the aqueous oxidation of the Ge-H bond of Ge(GeH3)F2-H (a cluster model of germanium) by H2O2, 3 further explicit waters, etchant at 1 mol/L, multistep oxidation by ωB97M-V/C-PCM//B3LYP-D4 (remark: this method missed its lab check; probably too high, as this functional overestimates saddles with a long O-O bond) → ΔG(TS2) vs. separated reactants (H–O forming, Ge–H and O–O breaking, 25 °C) 135.8 kJ mol⁻¹